Calculated properties

At the optB86b-vdW level, In2Al3P2As3 [R3m] shows an average electron effective mass of 0.09 mₑ.
According to r²SCAN, Mg2ZrTiO6 [I4mm] has an average electron effective mass of 0.53 mₑ.
At the PBE+D3 level, PbZn5S6 [P3m1] shows an average electron effective mass of 0.91 mₑ.
According to GGA-PBEsol, GeZrO4 [Pc] (at the lattice parameters of HfZrO4) has an average electron effective mass of 0.95 mₑ.
At the LDA level, ScAlN2 [Pna21] ((100) in-plane biaxial strain of -0.75%) shows an average electron effective mass of 1.14 mₑ.
At the r²SCAN level, TiGeO4 [P-421m] shows an average electron effective mass of 1.50 mₑ.
According to PBEsol+D3, K3RbSeTe4 [Imm2] (remark: doubtful) has an average electron effective mass of 0.99 mₑ.
At the GGA-PBE level, La4N3F3 [P2/m] shows an average electron effective mass of 0.62 mₑ.